Computed values

| Formula | Symmetry | System | Functional | Remark | Defect formation enthalpy ΔH_f [eV] |
|---|---|---|---|---|---|
| Mo2Ru2CN | Pm | neutral Ru vacancy (next to 1 C and 2 N), 36-atom cell, from the pure elements | DFT-PBEsol | doubtful: it relaxed to a cell whose proportions differ from the given one's by over 8% | 1.3 |